DFT results

crystal; system; theory; remark; log10 of the net turnover frequency in s⁻¹ at 150 °C, neglecting competing reactions; log10 of the net turnover frequency in s⁻¹ at 250 °C, neglecting competing reactions; log10 of the net turnover frequency in s⁻¹ at 350 °C, neglecting competing reactions
amorphous HfO2 with 6.7 OH per nm²; "reaction [C5H7O2]* + Hf(NMe2)4 → NMe2* + [C5H7O2]Hf(NMe2)3* (Hf(NMe2)4 = tetrakis(dimethylamido)hafnium) at a full inhibitor layer of acetylacetone (enol) (bound by Hacac + OH* → C5H7O2* + H2O; 3.3 per nm²), less one molecule per cell,, 1.19 nm² cell, gas at 10 Pa"; transition-state theory on HSE06-D3(BJ)//r2SCAN+rVV10; "not checked against measurements; from a constrained structure, not a true saddle; one patch of a glass that a learned potential made; other bonds change too; the constraint may raise the top; the product can fall back, so it assumes a further step that takes 1 s; with estimated vibrations"; -21.8; -20.7; -20.7